We ran r2SCAN on tetragonal Co5Al4Ge (P4/mmm) (remark: metallic, and in good metals electrons carry most of the heat) and found that its bulk over shear modulus is 1.67, its longitudinal sound speed is 6.92 km/s, its transverse sound speed is 4.00 km/s, its mean sound speed is 4.44 km/s, its Debye temperature is 585 K and its minimum lattice thermal conductivity is 1.6 W/(m K).

We ran r2SCAN on monoclinic Cu2HgSiTe2S2 (C2) and found that its bulk over shear modulus is 2.42, its longitudinal sound speed is 4.05 km/s, its transverse sound speed is 2.09 km/s, its mean sound speed is 2.34 km/s, its Debye temperature is 244 K and its minimum lattice thermal conductivity is 0.56 W/(m K).

When monoclinic NaSc(SO4)2 (C2/m) is calculated with r2SCAN, the bulk over shear modulus is 1.33, the longitudinal sound speed is 5.12 km/s, the transverse sound speed is 3.14 km/s, the mean sound speed is 3.46 km/s, the Debye temperature is 438 K and the minimum lattice thermal conductivity is 1.1 W/(m K).

We ran r2SCAN on hexagonal YPdPb (P-62m) (remark: metallic, and in good metals electrons carry most of the heat) and found that its bulk over shear modulus is 2.28, its longitudinal sound speed is 3.84 km/s, its transverse sound speed is 2.02 km/s, its mean sound speed is 2.26 km/s, its Debye temperature is 238 K and its minimum lattice thermal conductivity is 0.55 W/(m K).

We ran r2SCAN on orthorhombic Ba3Pt3Ga8 (Immm) (remark: metallic, and in good metals electrons carry most of the heat) and found that its bulk over shear modulus is 1.84, its longitudinal sound speed is 3.52 km/s, its transverse sound speed is 1.98 km/s, its mean sound speed is 2.20 km/s, its Debye temperature is 231 K and its minimum lattice thermal conductivity is 0.52 W/(m K).

We ran r2SCAN+rVV10 on tetragonal Tl5Se2Br (I4/mcm) and found that its bulk over shear modulus is 2.07, its longitudinal sound speed is 2.30 km/s, its transverse sound speed is 1.24 km/s, its mean sound speed is 1.39 km/s, its Debye temperature is 133 K and its minimum lattice thermal conductivity is 0.28 W/(m K).

When orthorhombic Sr2SnGeSe5 (Cmc21) is calculated with r2SCAN+rVV10 (remark: metallic, and in good metals electrons carry most of the heat), the bulk over shear modulus is 1.97, the longitudinal sound speed is 3.62 km/s, the transverse sound speed is 1.99 km/s, the mean sound speed is 2.22 km/s, the Debye temperature is 220 K and the minimum lattice thermal conductivity is 0.47 W/(m K).

We ran r2SCAN on Sc2NiPd (P4/mmm) (remark: metallic, and in good metals electrons carry most of the heat) and found that its bulk over shear modulus is 2.71, its longitudinal sound speed is 5.29 km/s, its transverse sound speed is 2.63 km/s, its mean sound speed is 2.95 km/s, its Debye temperature is 344 K and its minimum lattice thermal conductivity is 0.90 W/(m K).

When rhombohedral Sc3HfAl8 (R3m) is calculated with r2SCAN (remark: metallic, and in good metals electrons carry most of the heat), the bulk over shear modulus is 1.17, the longitudinal sound speed is 7.30 km/s, the transverse sound speed is 4.61 km/s, the mean sound speed is 5.07 km/s, the Debye temperature is 579 K and the minimum lattice thermal conductivity is 1.4 W/(m K).

We ran r2SCAN on trigonal PdGeF6 (P-31c) and found that its bulk over shear modulus is 1.73, its longitudinal sound speed is 4.30 km/s, its transverse sound speed is 2.45 km/s, its mean sound speed is 2.73 km/s, its Debye temperature is 353 K and its minimum lattice thermal conductivity is 0.97 W/(m K).

We ran r2SCAN on hexagonal TaNbCAs (P-6m2) (remark: metallic, and in good metals electrons carry most of the heat) and found that its bulk over shear modulus is 1.66, its longitudinal sound speed is 6.20 km/s, its transverse sound speed is 3.58 km/s, its mean sound speed is 3.98 km/s, its Debye temperature is 488 K and its minimum lattice thermal conductivity is 1.3 W/(m K).

When monoclinic SrAs2 (P21/m) is calculated with r2SCAN+rVV10 (remark: metallic, and in good metals electrons carry most of the heat), the bulk over shear modulus is 1.86, the longitudinal sound speed is 4.02 km/s, the transverse sound speed is 2.25 km/s, the mean sound speed is 2.50 km/s, the Debye temperature is 253 K and the minimum lattice thermal conductivity is 0.55 W/(m K).

We ran r2SCAN+rVV10 on orthorhombic silver tricyanomethanide (AgC4N3) (Ima2) and found that its bulk over shear modulus is 6.91, its longitudinal sound speed is 3.55 km/s, its transverse sound speed is 1.24 km/s, its mean sound speed is 1.41 km/s, its Debye temperature is 170 K and its minimum lattice thermal conductivity is 0.56 W/(m K).

We ran r2SCAN on rhombohedral SrHfAs2 (R-3m) (remark: metallic, and in good metals electrons carry most of the heat) and found that its bulk over shear modulus is 1.47, its longitudinal sound speed is 4.50 km/s, its transverse sound speed is 2.69 km/s, its mean sound speed is 2.98 km/s, its Debye temperature is 304 K and its minimum lattice thermal conductivity is 0.65 W/(m K).

We ran r2SCAN on ZrZn12 (I4/mmm) (remark: metallic, and in good metals electrons carry most of the heat) and found that its bulk over shear modulus is 1.72, its longitudinal sound speed is 4.97 km/s, its transverse sound speed is 2.85 km/s, its mean sound speed is 3.16 km/s, its Debye temperature is 385 K and its minimum lattice thermal conductivity is 0.99 W/(m K).

When monoclinic ScTaNb2C4 (P2/m) is calculated with r2SCAN (remark: metallic, and in good metals electrons carry most of the heat), the bulk over shear modulus is 1.35, the longitudinal sound speed is 8.19 km/s, the transverse sound speed is 5.00 km/s, the mean sound speed is 5.52 km/s, the Debye temperature is 731 K and the minimum lattice thermal conductivity is 2.0 W/(m K).